First-principles data

DD-PBE0 on HSE06 geometries run on rock-salt magnesium oxide, (Na_Mg + B_Mg) complex, charge +1, spin 1/2, about C1 symmetry, nucleus: Na with 6 O at 2.20 to 2.28 Å, part of the defect, 2.27 Å from the atom with the most spin finished: sodium-23 electric quadrupole coupling constant eQV_zz/h = -3.03 MHz, N↑ − N↓ in the atom's Voronoi cell = 0.003 electrons